{"formula": "rutile HfO2", "sg": "P42/mnm", "measured": "HfO2 (phase not stated): formation enthalpy = -1110 kJ/mol, or -3.85 eV/atom", "xc": "DFT (PBEsol)", "energy of formation [eV per atom]": -3.6}
{"formula": "AsBiCu4P2S4", "sg": "Pm, monoclinic", "xc": "DFT (PBEsol)", "energy of formation [eV per atom]": -0.2}
{"formula": "InAl3As4", "sg": "Cc", "xc": "r2SCAN meta-GGA", "remark": "doubtful: it includes the strain energy of another functional's geometry", "energy of formation [eV per atom]": -0.6}
{"formula": "LaNbGe3", "sg": "P63/mmc", "xc": "SevenNet-0 (machine-learned potential)", "energy of formation [eV per atom]": -0.7}
{"formula": "GeSe4Sn", "sg": "P2/m, monoclinic", "xc": "optB88-vdW", "energy of formation [eV per atom]": -0.2}
{"formula": "AlAs4Ga3", "sg": "Cm, monoclinic", "xc": "AM05", "remark": "doubtful: it includes the strain energy of another functional's geometry", "energy of formation [eV per atom]": -0.4}
{"formula": "CaO6SrZr2", "sg": "I-42m, tetragonal", "xc": "DFT (PBE)", "energy of formation [eV per atom]": -3.3}
{"formula": "S3Sb2", "sg": "Pnma, orthorhombic", "measured": "formation enthalpy = -151.4 kJ/mol (stibnite, 298.15 K)", "xc": "PBE+D3", "energy of formation [eV per atom]": -0.3}
{"formula": "AlF4Li", "sg": "P-43m, cubic", "xc": "DFT (PBEsol)", "energy of formation [eV per atom]": -3.2}
{"formula": "S4Se2SnTaZr", "case": "free-standing 2D crystal", "xc": "DFT (PBE)", "energy of formation [eV per atom]": -0.9}
{"formula": "Mo4S5SeTe2", "sg": "Cm, monoclinic", "xc": "rev-vdW-DF2", "energy of formation [eV per atom]": -0.8}
{"formula": "1T-TaS2", "sg": "P-3m1", "measured": "TaS2 (phase not stated): formation enthalpy = -84.6 kcal/mol (298 K)", "xc": "PBE+D3(BJ)", "energy of formation [eV per atom]": -1.2}
{"formula": "AsMn", "sg": "Pnma, orthorhombic", "measured": "AsMn (NiAs type, P63/mmc): formation enthalpy = -57.7 kJ/mol (298 K)", "xc": "DFT (PBEsol)", "energy of formation [eV per atom]": -0.3}
{"formula": "Cd2Pb2SSe3", "sg": "I4/mmm, tetragonal", "xc": "DFT-LDA", "energy of formation [eV per atom]": -0.5}
{"formula": "CTaV", "sg": "P3m1, trigonal", "xc": "DFT (PBE)", "energy of formation [eV per atom]": -0.5}
{"formula": "HfTiN", "sg": "Cmmm", "xc": "DFT (PBEsol)", "energy of formation [eV per atom]": -1.4}